DFT results

Task: estimate the rev-vdW-DF2 result for the reaction Ru(dmpd)2* → Ru(CH3C(CH)CHC(CH2)CH3)(dmpd)* + H* on Ru(0001) precovered with 10.1 H per nm² (1.59 nm² cell, dmpd: 2,4-dimethylpentadienyl) (remark: this method missed its lab check on clean surfaces' barriers; the barrier may be too high, as the path starts above the reactants' lowest state; the search may have missed a lower arrangement of the layer; only an estimate, as no saddle converged).
Answer: forward activation barrier from the adsorbed reactant 0.47 eV